Simulation summary

Compound & Case & Theory & Remark & Areal density of Sc(film)–Ni(electrode) contacts [per nm²] & Shortest Sc(film)–Ni(electrode) distance [angstrom] & Mean contact distance d(Sc_film–Ni_electrode) [angstrom] \\
\hline
short-circuited NiSi2(111)/wz-Al0.67Sc0.33N(0001)/NiSi2(111) heterostructure with each electrode terminated by its Si plane & 8 cation planes thick, ordered alloy with zigzag chains of the rarer cation, fluorite-type NiSi2 strained to fit the film, abrupt single-domain model, at the interface that the polarization points toward & r2SCAN+rVV10 & not checked against measurements & 1.2 & 2.94 & 2.94 \\